DFT results

r²SCAN predicts that NbRu3Ge2 (P4/mmm) has an E_form of -0.26 eV atom⁻¹.